Calculated properties

ωB97X-D3(BJ) predicts that gaseous ZrCpMe⁺ (doublet, cation of: (cyclopentadienyl)(methyl)zirconium) has a ZPE of 3.238 eV.